DFT results

PBE gives InNa7O4 (C2/m) a density of states within about 0.4 eV of the Fermi level of 0.194 states/eV per atom.
r²SCAN gives cubic perovskite KCoF3 (remark: doubtful) a density of states within about 0.4 eV of the Fermi level of 0.770 states/eV per atom.